According to r2SCAN+rVV10, Tl3Cu3Ta2S8 (C2) has a gap slope with pressure of -75.8 meV/GPa, a calculated gap slope with log volume of 1.79 eV, a calculated least direct gap slope with log volume of 1.78 eV and a hydrostatic bulk modulus of 23.6 GPa.